First-principles data

Si4O5N2/Si(001), Si atom (bonded to 4 O at 1.61 to 1.62 Å; 3.9 Å into the amorphous Si4O5N2 from the interface) in a stack; HSE06 ΔSCF (remark: atoms' shifts narrowly missed their lab check; one small model of the interface; the frozen core made Si's shifts 12% too large in test molecules; includes this model's interface dipole); Si 2p XPS peak shift towards higher binding energy from the average position inside the elemental silicon: 4.03 eV
bare RuAl(110), C atom (bonded to 3 H and Si; one of 6 alike) of intact adsorbed SiMe3(NHSiMe3), coverage 1.00 per nm²; r2SCAN ΔSCF on r2SCAN+rVV10 geometries (remark: its lab check passed, but had no case like this; at best metastable, as a reacted form is lower; the hole is probably overscreened in this small cell; a charge-transfer final state, so the main line may lie higher); EB(C 1s) (EF = 0, calibrated to one experimental line): 284.98 eV
gas-phase reaction Al(CH3CH(CH3)O)(CH3)2 + SiH(OSiH3)3 → Al(Si(OSiH3)3)(CH3CH(CH3)O)(CH3) + CH4, second reactant: a molecular model of a hydride; surface modeled: silica; ωB97M-V//ωB97X-D3(BJ) (remark: another of the model's groups binds in the highest saddle, which may lie too low); Eckart tunneling coefficient of the highest-lying transition state at 100 °C: 2.9; Eckart tunneling coefficient of the highest-lying transition state at 200 °C: 1.9; Eckart tunneling coefficient of the highest-lying transition state at 300 °C: 1.5; Eckart tunneling coefficient of the highest-lying transition state at 400 °C: 1.3
TaSi2 (P6222), randomly placed Ta atoms on Si sites, 12.2 per 100 lattice sites, or 18% of the Si sites; GGA-PBEsol; DOS at EF: 0.41 states/(eV atom)